First-principles data

Formula	Space group	Functional	Result
Pt(NH₃)₂(OH)₂Cl₂	P2₁/m, no. 11	r²SCAN+rVV10	nearest neighbours (H–O) 0.97 Å; nearest neighbours (N–H) 1.02 Å; nearest neighbours (Pt–O) 1.99 Å; nearest neighbours (H–Cl) 2.25 Å
Na₂LaAcTe₄	P2/m, no. 10	r²SCAN+rVV10	nearest neighbours (La–Te) 3.24 Å; nearest neighbours (Na–Te) 3.25 Å; nearest neighbours (Ac–Te) 3.31 Å
CrRh₂Ir	P4/mmm, no. 123	r2SCAN	nearest neighbours (Cr–Ir) 2.68 Å; nearest neighbours (Rh–Rh) 2.68 Å
NaMg₂In₂Cl₇	C2/m, no. 12	r²SCAN+rVV10	nearest neighbours (Mg–Cl) 2.45 Å; nearest neighbours (In–Cl) 3.04 Å; nearest neighbours (Na–Cl) 3.37 Å